DFT results

PBE+U gives TlCoW<sub>2</sub>O<sub>8</sub> [P1] a largest spin moment on one atom of 3.170 μB. mBJ predicts that Cd<sub>2</sub>SnGeO<sub>6</sub> [R3] has a calculated band gap of 2.61 eV.